Computed values

| Compound | System | Theory | Remark | ¹⁷O quadrupole coupling constant (C_Q) [MHz] |
|---|---|---|---|---|
| amorphous InGaZnO4 | O atom (bonded to 2 In, 1 Ga and 1 Zn; 3.88 Å from the defect) at an O vacancy holding one H (charge -1; as H on metal; the missing O was bonded to 1 In, 1 Ga and 1 Zn; nearest metals In at 1.6 Å, Ga at 1.7 Å, Zn at 2.5 Å, Zn at 2.7 Å and Ga at 3.7 Å) | LAK on r2SCAN geometries | such values missed their lab check; a learned potential made the glass; metals trap two of the electrons, and in HSE06 such forms are almost never as stable as charge +1 | -3.22 |